DFT results

B3LYP-D4/C-PCM with 12 explicit outer waters predicts that [Y(C2H6O7P2)(H2O)6]⁺(aq) (square antiprismatic, singlet, ligand bound by 2 phosphoryl O, protonated at alcohol O and phosphoryl O ×2; ligand, in any protonation state: 1-hydroxyethane-1,1-diphosphonate) has a mean bond length from Y to the ligand's phosphoryl O of 2.320 Å, a mean bond length from Y to water of 2.442 Å, a number of hydrogen bonds donated to the outer waters of 11 and a number of hydrogen bonds accepted from the outer waters of 9.